Computed values

luzonite-type Ga3AlAs4, chromium replacing gallium (Cr(Ga)), an ordered alloy by DD-RSH-CAM → distance between Cr and its nearest neighbor As in the +1 charge state 2.47 Å, off-center displacement of Cr (charge state +1) 0.03 Å, distance between Cr and its nearest neighbor As in the 0 charge state 2.48 Å, off-center displacement of Cr (charge state 0) 0.14 Å, distance between Cr and its nearest neighbor As in the -1 charge state 2.52 Å, off-center displacement of Cr (charge state -1) 0.00 Å
CO adsorbed on zinc-blende ZnS(110), with one H2S for each top Zn, a third of them split into SH and H, coverage 0.82 per nm², intact by rev-vdW-DF2//r²SCAN+rVV10 (remark: not checked against measurements; the surface is metastable, as it has a lower form) → adsorption energy, negative when adsorption is favourable -0.17 eV
(0001)-oriented AlN with three-quarters of a monolayer of fluorine atoms, referenced to the topmost aluminum layer, C atom (bonded to 3 H and N; C-N 1.45 Å; one of 6 alike) of intact adsorbed Hf(NMe2)4, coverage 1.00 per nm² by HSE06 ΔSCF on r²SCAN+rVV10 geometries (remark: its lab check passed, but had no case like this; the slab has an unscreened polarization field; partly dissociated, with a bond stretched by over 18%; the slab's own field lowers the top's lines by roughly 0.55 eV against the substrate's; a bond of the surface opens) → binding energy E_b of the carbon 1s level with respect to the vacuum level of the surface without adsorbates (calibrated to one measured line) 291.30 eV
polar orthorhombic (Pca21) Hf0.75Zr0.25O2 with Gd on 12.5% of the cation sites and compensating vacancies on 3.12% of the O sites, stress-free, one quasi-random Hf21Zr7Gd4O62 cell by r²SCAN+rVV10 → theoretical density 9.106 g/cm^3, effective phonon frequency of the polar modes 289 1/cm
elementary step CH3CH(CH2)CH3* → CH3C(CH2)CH3* + H* on the Al-terminated (110) surface of Al3Ta at a preadsorbed Al coverage of 17.2 nm⁻², 1.4 nm² cell by RPBE//rev-vdW-DF2 (remark: the surface itself rearranges) → E_a from the adsorbed reactant 1.19 eV
reaction Co(acac)3* → Co(CH3C(O)CHC(CH2)O)(acac)2* + H* on Co/Si-terminated CoSi(100) precovered with 3.8 I per nm², 1.56 nm² cell, acac: acetylacetonate by harmonic transition-state theory on RPBE//rev-vdW-DF2 (remark: the search may have missed a lower arrangement of the layer; may be too fast, as any rise to the separated fragments isn't counted; the reactant is unbound in this method, so this means little) → 200 °C forward rate constant, log10(k/s⁻¹) 1.6, 300 °C forward rate constant, log10(k/s⁻¹) 3.7, 400 °C forward rate constant, log10(k/s⁻¹) 5.1
non-defective N atom near the Si4O5N2/Si(001) interface, 0.1 Å into the amorphous Si4O5N2 from interface 2, total charge +1, reaction: H in a bond of the channel → H on the interface's N by r2SCAN (remark: one path at one site in one model; the reactants have a lower arrangement; only H's modes are counted; not checked against measurements) → ZPE correction to the forward barrier (H) -0.052 eV, zero-point energy of the transition state minus that of the reactant state, with deuterium -0.037 eV, ΔE_ZPE,rev (H) -0.185 eV, zero-point shift of the backward barrier, ²H -0.131 eV, ZPE(final state) − ZPE(initial state), H isotope 0.133 eV, reaction ZPE change, products minus reactants, with D 0.094 eV
Al(CH3)2 adsorbed on Al-terminated Ni2Al3(10-11) by rev-vdW-DF2 → shortest aluminum-aluminum bond from adsorbate to surface 2.65 Å, nearest surface Al distance from adsorbate C 2.20 Å, length of the longest Al-C bond within the adsorbed species 2.18 Å, length of the longest C-H bond within the adsorbed species 1.11 Å